## Pt3Au in P4/mmm
PET-OMat-S (machine-learned potential) results
heat of formation: 0.02 eV atom⁻¹

## Rb2NbCl6 in Fm-3m, Sb substituting for Nb, 1 in 4
HSE results
remark: doubtful: the average over energy may be far from the value at the Fermi level itself, and can even change the other way
N(E) within ~0.4 eV of EF: 0.547 states/eV per atom

## monoclinic InVO₄ in No. 12, Ti_In center (site 2 of 2), on 1 of 4 sublattice sites
r²SCAN+D3(BJ) results
M_tot per cell: 1 μ_B
max. atomic spin moment ms: 0.405 μ_B

## Ba₃SrNi₂H₈ (barium strontium nickel hydride) in No. 38
GGA-PBEsol results
energy of mixing ΔE_mix (reference states: Sr₂NiH₄ and Ba₂NiH₄, both in space group I4/mmm): 5.322 meV atom⁻¹

## Ba₂CoB₂O₆ in No. 12
r²SCAN results
remark: not the ground state
max. atomic spin moment ms: 2.662 μ_B

## BaPdSi₃ (barium palladium silicide) in No. 107, (100) facet, slab thickness = 8.7 Å
HISS results
remark: doubtful: it includes the strain energy of another functional's geometry
surface energy per unit area: 0.81 J/m^2

## ScVO₃ (scandium vanadium oxide) in No. 161
r²SCAN results
heat of formation: -3.25 eV atom⁻¹

## Hf-Co-Al compound HfCoAl₂ in No. 123, Coᵢ× center, supercell size: 32 atoms
r²SCAN results
remark: doubtful
M_tot per cell: 6.757 μ_B

## Hg6SeSTe4 in Cm
r²SCAN results
mass density: 7.687 g/cm^3
mean nearest-neighbour distance: 2.692 angstrom
cell parameter a: 7.828 angstrom
b: 13.62 angstrom
c-axis lattice parameter: 7.830 angstrom
angle between the a and c axes of the conventional cell: 109.2 degrees

## SrYPt2P2 in P-3m1, neutral Pt-on-Y antisite, 24-atom cell
HSE results
N(E) within ~0.4 eV of EF: 0.262 states/eV per atom

## Ca-Sc-In compound CaSc₂In₉ in No. 123
r²SCAN+D3(BJ)-ATM results
N(E) within ~0.4 eV of EF: 0.434 states/eV per atom

## Y₃NiAlS₇ (yttrium nickel aluminum sulfide) in No. 173, P_S center (site 3 of 3), on 1 of 14 sublattice sites
r²SCAN results
remark: doubtful: two programs disagree under PBEsol
M_tot per cell: 2.999 μ_B

## La₂CoGe₂ (lanthanum cobalt germanide) in No. 12
HSE results
N(E) within ~0.4 eV of EF: 0.462 states/eV per atom

## Ti₂Pt₃S₅Se₅ in No. 1, Ta_Ti center (next to 3 S and 3 Se), on 1 of 4 sublattice sites
PET-MAD-S 1.6+D3(BJ) (machine-learned potential) results
substitutional energy: 0.95 eV

## CuGa₄AlTe₈ (copper gallium aluminum telluride) in No. 111, Teᵢ× center, supercell size: 28 atoms
r²SCAN results
calculated max. energy gap near EF: 0.214 eV
calculated E_gap (HOMO-LUMO): 0.214 eV

## Hf-W-Ga compound Hf₂WGa₂ in No. 127
r²SCAN results
N(E) within ~0.4 eV of EF: 0.514 states/eV per atom